Calculations on tetragonal Ta2Si (I4/mcm, no. 140) (at 4 GPa) with r²SCAN yield a c-axis resistivity–mean free path product of 15.31 10⁻¹⁶ Ω m².

Calculations on tetragonal TaWSi4 (P4/mmm, no. 123) with r²SCAN yield a c-axis resistivity–mean free path product of 63.61 10⁻¹⁶ Ω m².

Calculations on hexagonal YPt5 (P6/mmm, no. 191) with GGA-PBEsol yield a c-axis resistivity–mean free path product of 6.551 10⁻¹⁶ Ω m².

Calculations on Pt2Ga3 (P-3m1) (+1.5% biaxial strain in the (0001) plane) with GGA-PBEsol yield a c-axis resistivity–mean free path product of 20.58 10⁻¹⁶ Ω m², an energy relative to the unstrained structure of 3.670 meV/atom and an average in-plane stress (tensile positive) of 2.631 GPa.

Calculations on trigonal LaAl2Ge2 (P-3m1, no. 164) with GGA-PBEsol yield a c-axis resistivity–mean free path product of 58.30 10⁻¹⁶ Ω m².

Calculations on tetragonal Zr2Ni (I4/mcm, no. 140) (at 1.5 GPa) with GGA-PBEsol yield a c-axis resistivity–mean free path product of 12.59 10⁻¹⁶ Ω m².